Calculated properties

orthorhombic ordered AgGa0.5Al0.5O2 (Pbcn, No. 60) was studied in r²SCAN, where its magnetic moment equals 0.00 μ_B/atom.
As measured, InSe (phase not stated) has a band gap of 1.32 eV (0 K). Within G0W0 with spin-orbit coupling, monoclinic indium monoselenide (C2/m, No. 12) is found to have a calculated bandgap of 1.71 eV.
calcium ferrite-type magnesium aluminate (Pnma, No. 62) was studied in the RPA on two polymorphs, where its change in the energy above the starting phase on going from DFT to RPA equals 0.0 meV/atom and its E_RPA − E_RPA(start) equals 0.0 meV/atom.
Li2Ti2VN5 (P21/c) was studied in r²SCAN, where its V/N equals 10.8 Å3/atom.
tetragonal Cu5Mn2Ba2Ge2As2 (I4/mmm, No. 139) was studied in r²SCAN, where its V/N equals 20.7 Å3/atom.
Within r2SCAN+rVV10, MgMoSb2 (Pmma) is found to have a V/N of 23.3 Å3/atom.
Within diffusion Monte Carlo on cohesion (with LDA's fixed nodes), Cs2SiAs2 (Ibam) is found to have a DMC cohesive energy of 3.02 eV per atom.
Within r²SCAN, tetragonal Ni2SrC2 (P4/mbm, No. 127) is found to have a magnetic moment of 0.00 μ_B/atom.
CaFeIn (P-62m) was studied in r²SCAN, where its highest magnetic moment on any atom equals 2.94 μB, its saturation magnetization equals 0.00 T, its spin polarization ratio at the Fermi energy (absolute value) equals 0.00 % and its energy of the lowest non-ferromagnetic order relative to the ferromagnetic state equals -14 meV per magnetic atom.
Ti6MnSb (Pm-3) was studied in r²SCAN, where its V/N equals 17.4 Å3/atom.
monoclinic RhFeNa2O6 (P21/c, No. 14) was studied in r2SCAN+U, where its formation enthalpy equals -1.19 eV per atom.
La3MoO6 (P21/c) was studied in r²SCAN, where its magnetic moment equals 0.00 μ_B/atom.
Within HSE06, Y2MgS4 (I-4m2) is found to have a calculated direct band gap of 2.00 eV.
Within r²SCAN, YV5Co3 (P-3m1) is found to have a ρ_calc of 6.94 g/cm³, an E_hull (compound itself excluded from the hull) of 169 meV/atom, a cohesive energy per atom of 4.61 eV per atom and a DOS(EF) of 0.74 per eV per atom.
Within r2SCAN+rVV10, K2SiC23N(PF6)F6 (P1) is found to have a calculated direct band gap of 0.25 eV.
tetragonal VIr2O6 (P42/mnm, No. 136) was studied in r²SCAN, where its magnetic moment equals 0.00 μ_B/atom.
Within r2SCAN+rVV10, SiP2N4S (P21) is found to have a formation enthalpy of -0.63 eV per atom.
triclinic SnZnCuCrVMg (P1, No. 1) was studied in r²SCAN (remark: the magnetic order is undecided), where its magnetic moment equals 0.00 μ_B/atom.
Within r²SCAN, Ba8Cu3Nb5O24 (Amm2) is found to have a ρ_calc of 6.43 g/cm³, an E_hull (compound itself excluded from the hull) of 39 meV/atom, a cohesive energy per atom of 5.97 eV per atom and a DOS(EF) of 0.09 per eV per atom.
Within r²SCAN, Mn3CrSe6 (R-3) is found to have a ρ_calc of 5.44 g/cm³, an E_hull (compound itself excluded from the hull) of 42 meV/atom, a cohesive energy per atom of 3.60 eV per atom and a DOS(EF) of 0.36 per eV per atom.
Within r2SCAN+U+rVV10, CuSiO3 (Pmma) is found to have a highest magnetic moment on any atom of 0.74 μB, a saturation magnetization of 0.00 T and an energy of the lowest non-ferromagnetic order relative to the ferromagnetic state of -2 meV per magnetic atom.
Within r²SCAN, orthorhombic AlB2P3 (Imm2, No. 44) is found to have a compression modulus of 132 GPa.
Within r²SCAN, tetragonal CaSr2SbN (P4/mmm, No. 123) is found to have a V/N of 26.2 Å3/atom.
Within r²SCAN, monoclinic Mn2BaN2 (P21/m, No. 11) is found to have a formation enthalpy of -0.68 eV per atom.
Within r²SCAN, orthorhombic CuBiBaF7 (Pna21, No. 33) is found to have a highest magnetic moment on any atom of 0.75 μB, a saturation magnetization of 0.00 T and an energy of the lowest non-ferromagnetic order relative to the ferromagnetic state of -16 meV per magnetic atom.
orthorhombic RuFeY2C2 (Pmmm, No. 47) was studied in r²SCAN, where its ρ_calc equals 6.13 g/cm³, its E_hull (compound itself excluded from the hull) equals 86 meV/atom, its cohesive energy per atom equals 6.02 eV per atom and its DOS(EF) equals 0.49 per eV per atom.
orthorhombic CoFeB (Fmmm, No. 69) was studied in GGA-PBEsol, where its shear modulus of elasticity equals 138 GPa and its elastic modulus equals 357 GPa.
MgTiNb2 (P63/mmc) was studied in r²SCAN (remark: the magnetic order is undecided), where its highest magnetic moment on any atom equals 0.44 μB, its saturation magnetization equals 0.00 T, its spin polarization ratio at the Fermi energy (absolute value) equals 0.00 % and its energy of the lowest non-ferromagnetic order relative to the ferromagnetic state equals -1 meV per magnetic atom.
cubic Ra4NaB3N6 (Im-3m, No. 229) was studied in r²SCAN, where its magnetic moment equals 0.00 μ_B/atom.
Within HSE06, trigonal ZnNiP2 (P-3m1, No. 164) is found to have a calculated bandgap of 0.00 eV.
Within r²SCAN, the (001) surface of RuCuZn2 (Cmcm) is found to have a work function Φ of 4.72 eV.
BiSb2S5 (Imm2) was studied in r2SCAN+rVV10, where its V/N equals 25.2 Å3/atom.